DFT results

According to PBEsol ΔSCF on r2SCAN+rVV10 geometries, a surface Rh atom (bonded to 9 Rh, and to W of the adsorbate; 0.1 Å above the adsorbate-free surface's top heavy atom; one of 2 alike) beside the adsorbed product of the step WCl4* → WCl3* + Cl* (earlier: WCl5 dissociates at its bond to Cl) on clean Rh(111) (θ = 1.01 nm⁻²) (remark: its lab check passed, but had no case like this; the product may have lower forms) has a Rh 3d5/2 core-level binding energy relative to EF (calibrated against one experimental peak) of 307.18 eV and a Rh 3d5/2 binding energy shift relative to the substrate peak of -0.04 eV.